Calculated properties

amorphous In-Ga-Zn-O (In:Ga:Zn = 1:3:2), O atom (bonded to 1 In, 1 Ga and 1 Zn; 3.08 Å from the defect) at interstitial H (charge -1; as a hydroxyl; nearest metals Zn at 2.4 Å, Zn at 2.4 Å, Zn at 2.4 Å, Ga at 2.6 Å and In at 2.7 Å)
functional: r²SCAN
remark: such values missed their lab check; a learned potential made the glass; metals trap two of the electrons, and in HSE06 such forms are almost never as stable as charge +1; includes a lasting rearrangement of the glass
quadrupole coupling C_Q of ¹⁷O: 4.43 MHz
field-gradient asymmetry η: 0.69

H-terminated Ge(100)-(2×1) (one H per dimer atom), band of the skeletal bend at N bonded to two C and Ge (mixed with the skeletal bend at Ge bonded to three Ge and N; the higher in wavenumber of 2 such; one mode per cell) at the reacting site after the step Ge-H* + Hf(NEtMe)4 → Ge-NEtMe* + HfH(NEtMe)3, 1.3 nm² cell
functional: r2SCAN+rVV10
remark: not checked against measurements; the product may have lower forms
infrared intensity (per cell, field normal to the surface): 0.3 km/mol

amorphous InGaZnO4 of low density (5.24 g/cm³), O atom (of those within 4 Å) whose 1s level changes most at an O vacancy holding one H (charge -1; with two electrons trapped on metals)
functional: HSE06 ΔSCF on r2SCAN geometries
remark: not checked against measurements; a learned potential made the glass; without the cell's charged background, about 0.2 eV higher per unit of positive charge; some sites may ionize in a larger cell; some sites include a lasting rearrangement of the glass; most sites are probably less stable than at charge +1
core-level O 1s binding-energy shift (relative to its element's mean in the defect-free film, mean over the 4 sites where it's bonded to 2 In and 2 Zn): -0.46 eV
core-level O 1s binding-energy shift (relative to its element's mean in the defect-free film, mean over the 5 sites where it's bonded to 1 In, 1 Ga and 1 Zn): -0.40 eV

the reaction CH3C(CH)OH* → CH3C(CH)O* + H* on Al/Cu-terminated η2-CuAl(001) (axes b < c < a)
functional: optB88-vdW//rev-vdW-DF2
remark: not checked against measurements
reaction energy (each species adsorbed separately): -1.10 eV

Al2SiO5 glass, reaction Si-O + H2 → Si-H + H-O of one molecule with one Si-O bond, at one 1.64 Å bond picked as typical, with the attacked Si bonded to 4 O, and the leaving O to 1 Si and 2 Al at angles of 128° and 132° to the bond
functional: r2SCAN on r2SCAN+rVV10 geometries
remark: not checked against measurements; a learned potential made the glass; the search is unsure in glasses with a metal
energy of the molecule beside the bond before it reacts (relative to the free gas and the empty glass): 0.20 eV

α-Al2O3 in R-3c, Si on Al's site next to Y on Al's site, charge 0, spin 1/2, about C3 symmetry, nucleus: Al with 6 O at 1.83 to 2.01 Å, 3.39 Å from the atom with the most spin, mean of 3 alike
functional: DD-PBE0 on HSE06 geometries
remark: this charge is never the stable one
quadrupole coupling eQVzz/h of ²⁷Al: 3.30 MHz
net spin on the atom (in its Voronoi cell): 0.002 electrons

HO2⁻-induced Ti–O scission in Ti(OH)3-OTi(OH)3 (a cluster mimicking TiO2) in aqueous medium via a pathway that preserves the reagent's O–O bond, 3 further explicit waters, etchant at 1 mol/L, a path on which the metal first binds the new group
functional: PBE0-D3(BJ)/SMD//B3LYP-D4
remark: this method missed its lab check; in ωB97M-V/SMD it lies below a neighboring minimum, so is no barrier from that side; includes the metal's uptake of water; the metal may hold too few waters; forms with a further bridge, which can be much lower, were left out
Gibbs energy of the third transition state relative to the separated reactants (H transfer, 25 °C): -39.8 kJ/mol

HfZrO4 in Pc, monoclinic, carbon-hydrogen pair (C_O–H_i), on the O site with 2 Hf + 2 Zr neighbours at a mean 2.19 Å, net spin 1 μB at charge -2 and 0 μB at charge -3, in a metastable form at charge -2
functional: HISS
remark: one charge is never the lowest (negative U)
mass-weighted displacement ΔQ between the charge states (-2/-3): 2.38 amu^½ Å
largest displacement of an atom between the charge states (-2/-3): 0.11 Å

monoclinic ZrO2 in P21/c, Ni on Zr's site, net spin 2 μB at charge +2 and 1 μB at charge +1, in a metastable form at charge +1
functional: DD-r2SCAN
remark: the same atoms are lower as another defect; the host itself traps this carrier about as well
transition level above valence band (+2/+1): 0.84 eV
transition level below conduction band (+2/+1): 5.17 eV

H3PO4-assisted hydrolysis of the Si–O bond in Si(OH)3-OZr(OH)3 (zirconium silicate cluster model) in aqueous solution, 3 further explicit waters, etchant at 1 mol/L, associative path
functional: ωB97M-V/SMD//B3LYP-D4
remark: this method missed its lab check; the change with temperature is unreliable; the metal has fewer neighbors than in many solids, so may react far more easily than its film; the metal may hold too few waters; forms with a further bridge, which can be much lower, were left out
log10 of the Eyring rate per bond in s⁻¹ (80 °C, 1 mol/L of etchant): 0.9
log10 of the Eyring rate per bond in s⁻¹ (160 °C, 1 mol/L of etchant): 3.0

inward diffusion of N at the Si-terminated C49-TiSi2(021) surface, axes a < c < b, the most weakly bound atom of an adsorbed layer of 9.8 N atoms/nm² (8 per cell), with the others left on the surface, from its most stable site on the surface to that up to 2.37 Å deep
functional: RPBE on rescaled rev-vdW-DF2 geometries
remark: not checked against measurements; the real surface would probably be partly covered by its own adatoms; the layer reconstructs the surface, and other reconstructions may be lower; metastable, as a structure with one of the layer's atoms under the surface lies lower; a lower route may have been missed; the highest saddle may be that of a move along the surface; not the effective barrier, as the route passes a lower minimum that would trap the atom
energy of the saddle point relative to the starting site (without zero-point energy): 0.48 eV

α-cristobalite SiO2(101) surface with 4.9 single silanol groups per nm², band of the O-H stretch of OH bonded to Si (one mode per cell) at the reacting site after the step O-MoOCl3* + H2S → O-MoOCl2(SH)* + HCl (earlier: MoOCl4 binds at O-H and loses Cl as HCl), 1.6 nm² cell
functional: r2SCAN+rVV10
remark: not checked against measurements; the product may have lower forms
infrared intensity (per cell, field normal to the surface): 33 km/mol